Calculated properties

reaction HCOOH* → HCO* + OH* on Mo(110) precovered with 1.7 PhEt per nm², 1.75 nm² cell, PhEt: ethylbenzene
functional: r2SCAN+rVV10//rev-vdW-DF2
remark: the same calculation in rev-vdW-DF2 missed its lab check on clean surfaces' barriers; the search may have missed a lower arrangement of the layer
activation barrier from the adsorbed reactant: 0.41 eV
reverse activation barrier from the separately adsorbed products: 1.86 eV

F/H-terminated AlN(10-10) (one F per surface Al, one H per surface N), etch step *NH + HBr(g) → Br (on 1 Al) + *NH-H (HBr splitting its H-Br bond), supercell cross-section 0.93 nm²
functional: r2SCAN+rVV10
length of the new N-H bond in the product: 1.03 Å

bare Au(111) substrate, ordered monolayer of the thiol C2H6S (R-SH → RS* + ½ H2, R = ethyl), grafting density 3.92 molecules/nm², 2 per simulation cell
functional: rev-vdW-DF2
remark: this kind of calculation missed its lab check; without the metal adatoms that real thiolates bind; without the herringbone reconstruction
monolayer thickness (from the uncoated surface's top atom to the molecules', not counting H): 3.9 Å

amorphous ternary oxide containing indium and zinc in a mole ratio of 1 to 3, Zn atom (bonded to 4 O; 2.64 Å from the defect) (the higher in coupling of 2 such) at interstitial H (charge +1; as a hydroxyl; nearest metals Zn at 2.5 Å, Zn at 2.5 Å, Zn at 2.6 Å, Zn at 2.6 Å and Zn at 2.6 Å)
functional: HSE06 on r2SCAN geometries
remark: such values missed their lab check; a learned potential made the glass; includes a lasting rearrangement of the glass
quadrupole coupling C_Q of ⁶⁷Zn: 19.2 MHz

gaseous BiF5, name: bismuth pentafluoride
functional: ωB97M-V//ωB97X-D3(BJ)
change in the cation's energy on relaxing from the neutral's geometry: -1.46 eV
change in the anion's energy on relaxing from the neutral's geometry: -0.85 eV

electron-attachment-induced cleavage of vapor-phase MoOF4 into neutral MoF4 and the atomic oxygen anion
functional: PBE0-D3(BJ)//ωB97X-D3(BJ)
remark: not checked against measurements
thermochemical threshold energy at 0 K: 4.26 eV

4H-SiC, Va(C)–Ge(Si) complex, 4H polytype, charge +1, spin 1/2, on the hexagonal site of Si and the quasi-cubic site of C, about Cs symmetry, nucleus: Si with 4 C at 1.87 to 1.88 Å, 3.07 Å from the atom with the most spin
functional: HSE
remark: the isotropic part lacks core polarization
isotropic ²⁹Si hyperfine coupling a: -13.1 MHz
axial ²⁹Si hyperfine coupling b (A∥ = a + 2b): -1.37 MHz

gas-phase dissociative electron attachment e⁻ + Zn(MeCp)2 → Zn(MeCp) + MeCp⁻
functional: B2GP-PLYP-D3(BJ)//ωB97X-D3(BJ)
remark: not checked against measurements
thermochemical threshold energy at 0 K: 0.91 eV

O vacancy filled by one H in amorphous In-Ga-Zn oxide, In:Ga:Zn atomic ratio 1:3:6, sample of 24 electron-trapping sites, Fermi energy at the conduction band edge
functional: HSE06 (relaxed in HSE06)
remark: a learned potential made the glass; not checked against measurements
share of sites whose stable charge is +1: 100 %

interstitial H in non-crystalline Ga-Zn oxide of metal ratio Ga:Zn = 1:5, independent structural model 4 with 150 atoms
functional: HISS + transition-state theory with r2SCAN prefactors
remark: a learned potential made the glass; the activation energy is too high, to judge by measurements
activation energy of the defect's diffusivity (charge +1, 100 to 400 °C): 1.06 eV
log10 of the diffusivity's Arrhenius prefactor in cm²/s (charge +1, 100 to 400 °C): -1.5

the gas-phase dissociative ionization e⁻ + HfCl3(OtBu) → HfCl2(OtBu) + Cl⁺ + 2 e⁻
functional: PBE0-D3(BJ)//ωB97X-D3(BJ)
remark: not checked against measurements
thermochemical threshold energy at 0 K: 18.23 eV

Cl-covered Ru(0001) (4.0 Cl atoms per nm² on the terrace), etch step *RuO2Cl + *Cl → RuO2Cl2(g) (the Ru is an adatom, and takes Cl from the terrace), 1.01 nm^2 surface supercell
functional: r2SCAN+rVV10
remark: not checked against measurements; a higher saddle may lie on the way
activation barrier: 0.50 eV
reverse barrier (from the adsorbed products): 0.24 eV
overall barrier (largest rise from any state to a later one, desorption included): 6.11 eV

the gas-phase reaction PtCl2(tmeda) → PtCl2 + tmeda, tmeda: tetramethylethylenediamine
functional: ωB97M(2)//PBE0-D3(BJ)
remark: not checked against measurements; spin-orbit coupling is treated only roughly
bond dissociation enthalpy at 298 K: 347.8 kJ/mol

amorphous SiO2 surface with an OH density of 4.1 nm⁻², reaction ethanedithiol → C2H5S2* + H* (by S-H scission, opening one of the surface's Si-O bonds; ethanedithiol = 1,2-ethanedithiol), simulation cell cross-section 1.45 nm²
functional: r2SCAN+rVV10
remark: this method missed its lab check on barriers; one patch of a glass that a learned potential made; the slab has a lower form
activation barrier (from the adsorbed state): 1.46 eV
transition-state energy (relative to the separated reactants): 0.57 eV

V/N co-substituted polar orthorhombic ZrO2, V at 12.5% of the cation sublattice and N at 6.25% of the anion sublattice, cell and ions relaxed to zero stress, single Zr28V4O60N4 SQS cell, single-domain state, 1 along the long axis, 3 along P measured from the fluorite phase
functional: GGA-PBEsol
remark: not checked against measurements; a more distorted form of the stress-free polar phase is lower
piezoelectric constant d33: -2.2 pm/V
piezoelectric constant d31: -6.5 pm/V
piezoelectric constant d32: -2.1 pm/V
piezoelectric constant d15: -8.0 pm/V
piezoelectric constant d24: 12.6 pm/V
piezoelectric constant d33,f of a clamped film (along c): -4.61 pm/V

gaseous CrO2(NH2)2⁺, doublet, cation of: diamidodioxochromium
functional: ωB97X-D3(BJ)
zero-point energy: 1.574 eV